Calculations on S on O's site in bixbyite In2O3 (Ia-3) with PBE0 (remark: the host may rearrange around S_O(+6); S_O(+6) may not be converged; the host may rearrange around S_O(+4); S_O(+4) may not be converged) yield a transition level above valence band (+6/+4) of 1.07 eV.
Calculations on As on Si's site next to Mg on Si's site in α-quartz SiO2 (P3221) with PBE0 (remark: As_Si–Mg_Si(-3) has rearranged away from the named sites; the host may rearrange around As_Si–Mg_Si(-3); As_Si–Mg_Si(-3) may not be converged) yield a transition level above valence band (-1/-3) of 6.84 eV.